Simulation summary

Formula	Symmetry	Method	Volume per atom [A^3/atom]
ordered ZnTe₀.₂₅S₀.₇₅	P-43m	HSE06+D3	21.1